DFT results

With PET-MAD-S 1.6 (machine-learned potential), we obtain for Ta2BaSe5S in Cm, no. 8 (remark: doubtful: the cell and its end members may not have kept one structure) an E_mix (ref. BaTa2S6 and BaTa2Se6, both C2/m) of 9.041 meV/atom.